Calculated properties

r2SCAN+rVV10 run on a single Mo adatom at an A step (with a square microfacet) of Au(111) (remark: the adatom is metastable, as it's lower once it enters or rearranges the surface) finished: distance to the nearest Au atom (at the step's foot) = 2.73 Å, Bader charge (at the step's foot) = 0.85 e, magnitude of its Hirshfeld spin moment (at the step's foot) = 3.65 μB